{"formula": "CsRbH2Po2", "sg": "No. 38", "xc": "r²SCAN+SOC", "remark": "doubtful: it includes the strain energy of another functional's geometry", "mixing enthalpy with respect to Amm2 RbHPo and Amm2 CsHPo [meV/atom]": 4.511}